First-principles data

| formula | symmetry | case | functional | volume [Å³/atom] |
|---|---|---|---|---|
| SiN2 | Pa-3 | +1.5% uniaxial strain along [110] | PBEsol | 7.4 |